Computed values

| formula | symmetry | system | functional | remark | highest Γ-point phonon frequency [cm-1] |
|---|---|---|---|---|---|
| YFe2Si2 | I4/mmm | - | PET-OMAD-S (machine-learned potential) | without LO-TO splitting | 428 |
| La2AsTe | R-3m | +1% biaxial strain in the (11-20) plane | r2SCAN | without LO-TO splitting | 168 |
| MgZnGeS4 | I-4 | +1.2% uniaxial strain along [110] | PBEsol | without LO-TO splitting | 381 |
| InGa3As2Sb2 | R3m | - | PET-MAD-S 1.6 (machine-learned potential) | without LO-TO splitting | 258 |
| Ta6AgAu3 | Amm2 | - | PET-OMAD-S (machine-learned potential) | without LO-TO splitting | 182 |
| SbRh3 | Pm-3m | +1.2% biaxial strain in the (001) plane | PBEsol+SOC | without LO-TO splitting | 232 |
| ordered In0.8Ga0.2P | I-4 | -3% uniaxial strain along [100] | PBEsol | without LO-TO splitting | 356 |
| TiAgCu4 | F-43m | +4.5% shear strain between [001] and [110] | EAM (force field) | without LO-TO splitting | 360 |